DFT results

Crystal  Theory  Remark  Unit-cell edge length a [angstrom]  Unit-cell parameter c [angstrom]  Volumetric mass density [g/cc]  Average nearest-neighbor distance ⟨d_NN⟩ [angstrom]  Distance from zinc to the closest atom in its first coordination shell [angstrom]  Maximum distance from Zn to its first-shell neighbors [angstrom]  experiment
hcp Zn  DFT-PBEsol  doubtful: the k-mesh, or the interpolation on it, may be too coarse  2.637  4.652  7.750  2.637  2.637  2.780  a = 2.664, c = 4.945 Å (hcp), density = 7.1 g/cm³ (hcp, 298 K)